crystal  symmetry  system  theory  remark  average DOS within approximately ±0.4 eV of the Fermi level [states/eV per atom]
Y$_{3}$As$_{2}$Bi  P$\bar{3}$m1  33% unlike-species pairs, P3m1 ordering  LAK  doubtful: a label or description may not fit the structure that was computed  0.155